Computed values

formula, symmetry, theory, result
PbSr2O4, #55, r²SCAN, depth of the self-trapped hole's level 1.42 eV; hole self-trapping energy 0.41 eV
Li3Zn2SbO6, C2/m, r2SCAN+rVV10, depth of the self-trapped hole's level 1.71 eV; hole self-trapping energy 0.63 eV
SnCs2O12H6, #147, r2SCAN+rVV10, depth of the self-trapped hole's level 3.04 eV; hole self-trapping energy 1.143 eV
Ga5Tm3O12, #230, r²SCAN, depth of the self-trapped hole's level 2.12 eV; hole self-trapping energy 0.607 eV
KSbS2, C2/c, r²SCAN, depth of the self-trapped hole's level 0.41 eV; hole self-trapping energy 0.01 eV
TaHoCa2O6, #14, r²SCAN, depth of the self-trapped hole's level 2.08 eV; hole self-trapping energy 0.777 eV
Zn3As2O6, Pbam, r²SCAN, depth of the self-trapped hole's level 1.73 eV; hole self-trapping energy 0.58 eV
orthorhombic HfCaO3, -, r²SCAN, depth of the self-trapped hole's level 1.89 eV; hole self-trapping energy 0.66 eV; depth of the level of a hole self-trapped on O 1.89 eV